First-principles data

DFT (r2SCAN) run on orthorhombic AlZn₂PdRh₂Zr₃ (space group Amm2) finished: unscreened Drude ħω_p = 3.41 eV, lowest of the three principal unscreened plasma energies = 2.81 eV, lowest plasmon energy ħω_pl = 14.67 eV, solar energy absorption of an opaque layer = 41 %, visible light transmittance of a 10 nm film = 19 %, spectral width of the indefinite-permittivity range = 0.00 eV
DFT (r2SCAN) run on monoclinic K₃AsO₃Se (space group P2₁/m) finished: nearest-neighbour As–O distance = 1.69 Å, nearest-neighbour As–Se distance = 2.35 Å, nearest-neighbour K–O distance = 2.62 Å